Calculated properties

When cubic V$_{2}$NaO$_{4}$ (Fd$\bar{3}$m, #227) is calculated with LAK, the magnetic moment per atom is 0.43 μ_B/atom.